{"formula": "gas-phase ion-pair formation e⁻ + SiN → Si⁻ + N⁺ + e⁻", "case": "parent molecule: silicon mononitride", "xc": "PBE0-D3(BJ)//ωB97X-D3(BJ)", "remark": "not checked against measurements", "thermochemical threshold energy at 0 K [eV]": 17.66}
{"formula": "gas-phase ion-pair formation e⁻ + InCl3(NCMe) → InCl2(NCMe)⁺ + Cl⁻ + e⁻", "case": "NCMe: acetonitrile", "xc": "PBE0-D3(BJ)//ωB97X-D3(BJ)", "remark": "not checked against measurements", "thermochemical threshold energy at 0 K [eV]": 7.04}